DFT results

CsSbCl₃ [Pm3̄m, #221] was studied in r2SCAN+rVV10, where its volumetric mass density equals 3.64 g/cc, its decomposition energy (negative if stable) equals 237 meV atom⁻¹, its E_coh equals 2.87 eV/atom and its density of states at the Fermi level equals 0.36 per eV per atom.
GaPON₂ [P2₁, #4] was studied in r2SCAN meta-GGA, where its volumetric mass density equals 3.86 g/cc, its decomposition energy (negative if stable) equals -71 meV atom⁻¹ and its E_coh equals 4.86 eV/atom.
Within r2SCAN+rVV10, DySi₃O [R3̄m, #166] is found to have a volumetric mass density of 4.80 g/cc and a decomposition energy (negative if stable) of 24 meV atom⁻¹.
ScMnFeAl [F-43m] was studied in r2SCAN meta-GGA, where its volumetric mass density equals 5.14 g/cc, its decomposition energy (negative if stable) equals 151 meV atom⁻¹, its E_coh equals 4.04 eV/atom and its density of states at the Fermi level equals 0.05 per eV per atom.